clean RuAl(110), surface Al atom (bonded to 6 Ru and 2 Al, and to 2 F of the adsorbate; 0.2 Å above the adsorbate-free surface's top heavy atom) beside reacted SF6 (split into F3S (on Ru), 2 × F (on Al and Ru) and F (on Al)), coverage 1.00 per nm² by r²SCAN+rVV10 (remark: other products may be lower) => shortest bond length Al-Ru 2.58 Å, longest bond length Al-Ru 2.76 Å, shortest bond length Al-Al 2.91 Å, longest bond length Al-Al 3.01 Å, shortest bond length Al-F (to the adsorbate) 1.78 Å, longest bond length Al-F (to the adsorbate) 1.96 Å